Fr2AgCuF6 [I4/mmm] by r2SCAN meta-GGA -> average Bader volume of Fr 32.7 Å³, average Bader volume of Ag 18.2 Å³, average Bader volume of Cu 7.5 Å³, average Bader volume of F 13.2 Å³